According to PET-OMat-S (machine-learned potential), FeNi<sub>2</sub>Cu (P4/mmm) has a C44 of 112.4 GPa, a ν (Hill average) of 0.302, a longitudinal acoustic velocity (polycrystalline average) of 5.441 km s⁻¹, a speed of sound (shear waves, polycrystal) of 2.897 km s⁻¹ and a θ<sub>D</sub>^el of 430.8 K.

According to PET-OMAD-S (machine-learned potential), SrTe<sub>2</sub> (I4/mcm) has a C44 of 24.13 GPa, a ν (Hill average) of 0.230, a longitudinal acoustic velocity (polycrystalline average) of 3.475 km s⁻¹, a speed of sound (shear waves, polycrystal) of 2.058 km s⁻¹ and a θ<sub>D</sub>^el of 210.9 K.

At the SevenNet-0 (machine-learned potential) level, Ba2MgSe2I2 (I4/mmm) shows a C44 of 7.09 GPa, a ν (Hill average) of 0.334, a longitudinal acoustic velocity (polycrystalline average) of 2.989 km s⁻¹, a speed of sound (shear waves, polycrystal) of 1.492 km s⁻¹ and a θ<sub>D</sub>^el of 151.4 K.

At the HSE06 hybrid DFT level, TiAgAu (I4mm) shows a C44 of 58.15 GPa and a highest spin moment of any atom of 0.817 μ_B.

According to PET-OMat-S (machine-learned potential), Ti<sub>2</sub>Ru<sub>3</sub> (I4/mmm) has a C44 of 85.87 GPa, a ν (Hill average) of 0.309, a longitudinal acoustic velocity (polycrystalline average) of 6.085 km s⁻¹, a speed of sound (shear waves, polycrystal) of 3.196 km s⁻¹ and a θ<sub>D</sub>^el of 435.7 K.